Simulation summary

Crystal  Case  Method  Remark  Minimum log10 ratio of the uptake rate on Cu(111) to that on SiOCH at 150 °C  Minimum log10 ratio of the uptake rate on Cu(111) to that on SiOCH at 250 °C  Minimum log10 ratio of the uptake rate on Cu(111) to that on SiOCH at 350 °C  Maximum log10 ratio of uptake rates, Cu(111) over SiOCH, at 150 °C (upper bound)  Maximum log10 ratio of uptake rates, Cu(111) over SiOCH, at 250 °C (upper bound)  Maximum log10 ratio of uptake rates, Cu(111) over SiOCH, at 350 °C (upper bound)
clean Cu(111) vs. methylated amorphous SiO2 as a proxy for SiOCH, with Si-CH3 and OH densities of 2.8 and 1.4 nm⁻²  initial uptake of bis(ethylcyclopentadienyl)ruthenium after the inhibitor acetylacetone (enol) (100 Pa; a layer with a one-molecule gap in each cell wherever it stays), precursor pressure of 10 Pa  transition-state theory on rev-vdW-DF2//r²SCAN+rVV10 (no better than guessing on published processes)  this method missed its lab check on sticking probabilities; first steps on ideal surfaces, not a film's selectivity; one patch of a glass that a learned potential made; the limits are for a further step that takes 1 s or no time; the slab may have a lower form; this approach missed its lab check on selectivity; uptake on Cu(111) may be too high; uptake on SiOCH may be too high  12.1  11.2  8.9  17.2  13.0  10.4